Calculated properties

DFT-PBEsol predicts that interstitial H at the metastable form of the coincidence interface of Si-terminated NiSi2(111) with N-terminated TiN(111) (one solute atom per 0.88 nm², matched at 7:12 surface cells, rotated by 10.9°, TiN strained by -2.8% and -2.8%) (remark: the same calculation in r2SCAN missed its lab check; an idealized interface, with no sites tried inside the TiN; the clean interface may be only metastable; the fracture surfaces are metastable; the conductor would break within itself first) has a Rice-Wang change in the work of separation per solute atom (negative if embrittling) (solute on the NiSi2 fracture surface) of -0.44 eV. hybrid DFT (HSE06) predicts that the (Mg_Zr + Si_Zr) complex in monoclinic ZrO2 (charge -1, spin 1/2, about C1 symmetry, nucleus: Zr with 7 O at 2.04 to 2.30 Å, 2.15 Å from the atom with the most spin) (remark: this charge is never the stable one; the isotropic part is numerically unsure by about 3 MHz; the isotropic part lacks core polarization) has a principal ⁹¹Zr hyperfine value (smallest in size) of 7.64 MHz, a principal ⁹¹Zr hyperfine value (middle in size) of 8.83 MHz and a principal ⁹¹Zr hyperfine value (largest in size) of 9.90 MHz. rev-vdW-DF2 gives Ir(EtCp)(cod) adsorbed on Ir(211) precovered with 7.7 CO per nm² (1.82 nm² cell, cod: 1,5-cyclooctadiene) a shortest bond from adsorbate C to surface Ir of 2.16 Å, a longest C-C bond length within the adsorbate of 1.54 Å and a longest Ir-C bond length within the adsorbate of 2.44 Å. B3LYP-D4/C-PCM predicts that the first transition state for breaking the Si-N bond between Si(NH2)(OH)2 and NHSiH3 (SiN cluster model) by HF together with HCl in aqueous solution (3 further explicit waters, etchant at 1 mol/L, its parts already together, associative path; at this point: Si-F forms and H transfer) has a Si-N distance (bond to the leaving group) of 1.700 Å, a magnitude of the imaginary frequency of 181 cm-1, a Si-F distance (forming bond) of 2.368 Å and an angle between the forming bond and the bond to the leaving group of 80 degrees. hybrid DFT (HSE06) predicts that Fe on Ga's site next to interstitial H in beta-Ga2O3 (C2/m) (on the Ga site with 6 O neighbours at a mean 2.00 Å, net spin 4 μB at charge +2 and 5 μB at charge +1) (remark: the pair isn't bound at some charges; the host also self-traps holes; such energies were too low in their lab check) has a vertical photoionization energy (hole release from charge +2) of 1.55 eV. TASK on r2SCAN+rVV10 geometries predicts that W-site-doped 2H-WS2 (P63/mmc) with an atomic ratio Tc/(W + Tc) of 4.17% (7.7×10²⁰ cm⁻³) (bulk layered material, dopants in the neutral charge state, periodically repeated, pristine-host r2SCAN+rVV10 cell, C2v (mm2) point symmetry at the dopant site, without SOC) (remark: not checked against measurements; another form is close in energy, and other methods may prefer it) has a calculated mean energy of the majority-spin impurity band in the gap (above the valence band edge) of 0.80 eV, a calculated bottom of the majority-spin impurity band in the gap (above the valence band edge) of 0.63 eV, a calculated top of the majority-spin impurity band in the gap (above the valence band edge) of 0.88 eV, a filling of the majority-spin impurity band in the gap of 100 %, a share on Tc of the majority-spin impurity band in the gap of 34 % and a share on Tc's neighbors of the majority-spin impurity band in the gap of 16 %. hybrid DFT (HSE06) gives the (Fe_Ga + H_i) complex in wurtzite GaN (μ_tot(q = +1) = 5 μB, μ_tot(q = 0) = 4 μB, q = +1 in a metastable atomic configuration) a mass-weighted displacement ΔQ between the charge states (+1/0) of 4.29 amu^½ Å and a largest displacement of an atom between the charge states (+1/0) of 1.04 Å. BEEF-vdW on rev-vdW-DF2 geometries predicts that an ordered monolayer of the aminosilane C6H17NSi (O-H* + R-SiMe2(NMe2) → O-SiMe2R* + HNMe2, R = ethyl) on 4H-polytype SiC(0001) with every topmost Si atom bearing one OH (2.44 molecules/nm², 1 per cell) (remark: this kind of calculation missed its lab check; on the hexagonally stacked one of this polytype's two terraces; such changes were mostly too negative; the uncoated slab has two close forms, which differ in work function) has a change in work function on coating (the step in the vacuum level, with no band bending) of -0.16 eV. DD-PBE0 on HSE06 geometries gives Al on Hf's site next to F on O's site in HfZrO4 (Pc) (polar orthorhombic phase, Hf and Zr in alternate (001) planes, charge +1, spin 1/2, on the O site with 2 Hf and 1 Zr at a mean 2.11 Å, about C1 symmetry, nucleus: Zr with 7 O at 2.02 to 2.43 Å, 2.43 Å from the atom with the most spin) (remark: a lower, rearranged state exists) a quadrupole coupling eQVzz/h of ⁹¹Zr of -51.3 MHz and a net spin on the atom (in its Voronoi cell) of -0.008 electrons. r2SCAN+rVV10//rev-vdW-DF2 predicts that the surface reaction H2O2* → OOH* + H* over Rh(111) in the presence of 1.9 adsorbed acac groups per nm² (1.57 nm² cell, acac: acetylacetonate) (remark: the same calculation in rev-vdW-DF2 missed its lab check on clean surfaces' barriers; only an estimate, as no saddle converged; the slab's lower magnetic state isn't used; a reactant or product has no intact minimum; the clean surface's value is doubtful; the clean surface's cell may differ in width; further bonds break past the saddle) has an energy of the transition state less that on the clean surface, both relative to the gas of -0.06 eV. transition-state theory with Eckart tunneling on ωB97M-V//ωB97X-D3(BJ) gives the gas-phase formation of BCl(CH2CH3)2 and Zn(C2H5)Cl from BCl2CH2CH3 and Zn(C2H5)2 via ligand exchange (remark: not checked against measurements) a log10 of the rate constant in cm³ molecule⁻¹ s⁻¹ (100 °C, high-pressure limit) of -17.5, a log10 of the rate constant in cm³ molecule⁻¹ s⁻¹ (200 °C, high-pressure limit) of -17.2, a log10 of the rate constant in cm³ molecule⁻¹ s⁻¹ (300 °C, high-pressure limit) of -16.9 and a log10 of the rate constant in cm³ molecule⁻¹ s⁻¹ (400 °C, high-pressure limit) of -16.7. B2GP-PLYP-D3(BJ)//ωB97X-D3(BJ) predicts that the gas-phase dissociation Zr(NHMe)(NMe2)3 → Zr(NHMe)(NMe2)2 + NMe2 (remark: not checked against measurements) has a bond dissociation energy at 0 K of 3.84 eV.